Computed values

Task: estimate the r²SCAN+U+rVV10 result for FeH4KO14P4 in P-1.
Answer: density 2.76 g/cm³ and energy above competing phases -14 meV/atom

Task: estimate the DFT-r2SCAN result for K2Mn3O7 in P-1.
Answer: largest atomic moment 2.41 μB, magnetisation 0.00 T and lead of parallel spins over the best other order -14 meV per magnetic atom

Q: What does DFT-r2SCAN give for a (100) slab of BiNa3O3 in I-43m?
A: The surface energy is 0.29 J/m2.

Task: estimate the r²SCAN+U result for Ag2Ba2F12V in P-1.
Answer: largest atomic moment 0.73 μB, magnetisation 0.00 T and lead of parallel spins over the best other order -28 meV per magnetic atom

Q: What does DFT-PBEsol give for a (110) slab of CoNb4Si in P4/mcc (no spin)?
A: The surface energy is 2.83 J/m2.

Q: What does DFT-r2SCAN give for Ruddlesden–Popper O7Sr3V2?
A: The shear modulus is 87 GPa and the Young's modulus is 221 GPa.

Q: What does DFT-r2SCAN give for CuP2Se in Pbca?
A: The net moment is 0.00 μB/atom.

Q: What does DFT-r2SCAN give for monoclinic NaSbS2 in C2/c?
A: The bulk modulus is 26 GPa.